First-principles data

Crystal & Symmetry & System & Theory & Remark & ΔM$_{tot}$ per vacancy [Bohr magnetons] \\
\hline
Pr$_{5}$Th$_{3}$N$_{8}$ & R-3m, No. 166 & neutral N-site vacancy & r2SCAN & 4f moments left out & 0.00 \\